Computed values

- monoclinic Au1 Cl2 Cs4 H1 [P2/m, No. 10]: LAK (remark: doubtful: it includes the strain energy of another functional's geometry) energy of formation -1.37 eV per atom
- tetragonal Mo1 Pt6 Zn1 [P4/mmm, No. 123]: TPSS (remark: doubtful: it includes the strain energy of another functional's geometry) energy of formation -0.34 eV per atom